Computed values

hydroxylated α-cristobalite SiO$_2$(101) (single silanols, 4.9 OH/nm²), reaction O-AsCl2* + H2O → O-AsCl(OH)* + HCl (co-reactant's ligand exchange; following O-H* + AsCl3 → O-AsCl2* + HCl; the grafted As is bonded to one O of the surface), 1.63 nm² cell
functional: r2SCAN+rVV10
remark: this method missed its lab check on barriers; a higher saddle may lie on the way
intrinsic activation energy (adsorbed state to transition state): 0.95 eV
TS energy relative to isolated reactants: 0.16 eV
backward activation energy from the adsorbed product complex: 0.27 eV
largest energy rise from any state to any later state along the reaction coordinate, including product desorption: 1.06 eV

N(SiH3)3 on a clean Cu(100) surface, coverage 0.99 per nm², intact
functional: r2SCAN+rVV10
remark: at best metastable, as a reacted form is lower in r2SCAN+rVV10
net Bader charge of the adsorbate: -0.19 e
change in surface work function due to the adsorbate: -0.26 eV

amorphous In-Ga-O with In:Ga = 1:1, defect-free
functional: HSE06 ΔSCF on r2SCAN geometries
remark: such values missed their lab check; a learned potential made the glass
change in the mean binding-energy difference O 1s minus Ga 2p relative to crystalline β-Ga$_2$O$_3$, mean over 8 quenched samples: -0.30 eV
change in the mean binding-energy difference O 1s minus Ga 2p relative to crystalline β-Ga$_2$O$_3$, lowest of 8 quenched samples: -0.45 eV
highest value over 8 quenched samples of the change in the mean O 1s less Ga 2p binding-energy difference relative to crystalline β-Ga$_2$O$_3$: -0.16 eV
sample-to-sample variation (1σ) of the shift in the average O 1s minus Ga 2p binding-energy separation for 8 quenched samples: 0.09 eV
ΔΔE_B(O 1s − In 3d), atom-averaged, relative to crystalline In$_2$O$_3$, mean over 8 quenched samples: 0.08 eV
sample-minus-crystalline In$_2$O$_3$ shift in the mean O 1s − In 3d binding-energy difference, min over 8 quenched samples: 0.00 eV

the reaction CH3CH2I* → CH2CH2I* + H* on Mo(110) precovered with 2.3 (Cp) per nm², 1.75 nm² cell
functional: optB88-vdW//rev-vdW-DF2
remark: the same calculation in rev-vdW-DF2 missed its lab check on clean surfaces' barriers; an adsorbed state may be short-lived; the saddle is mainly another motion than the bond's breaking; further bonds break past the saddle; the top lies below the separated reactants or products
activation barrier for the back reaction starting from separately adsorbed products: -0.02 eV